InGaZnO4 in a low-density amorphous state at 4.75 g/cm³, O atom (bonded to 1 Ga and 2 Zn; 3.63 Å from the defect) at an O vacancy (charge +2; the missing O was bonded to 2 In and 1 Zn; nearest metals In at 2.5 Å, Zn at 2.6 Å, In at 2.7 Å, Ga at 3.3 Å and Ga at 3.6 Å); HSE06 on r2SCAN geometries (remark: such values missed their lab check; a learned potential made the glass; the structure isn't a minimum in HSE06; includes a lasting rearrangement of the glass); oxygen-17 quadrupolar coupling C_Q 3.72 MHz